DFT results

rhombohedral YInSe3 (space group R3m, #160)
functional: PET-MAD-S 1.6+D3(BJ) (machine-learned potential)
remark: without LO-TO splitting
highest zone-center phonon frequency: 250 cm-1

monoclinic Zr3Nb2N5(110) surface (space group C2/m, #12), slab thickness = 12.0 Å
functional: HSE12
density of states within about 0.2 eV of the Fermi level: 0.228 states/eV per atom

RuNiCu9Al (space group P3m1)
functional: optB88-vdW
density of states within about 0.4 eV of the Fermi level: 0.590 states/eV per atom

Mg3IrAu2 (space group P4/mmm), Cd substituting for Mg (next to 4 Au, 4 Ir and 6 Mg), 1 in 12
functional: PBEsol
density of states within about 0.4 eV of the Fermi level: 0.310 states/eV per atom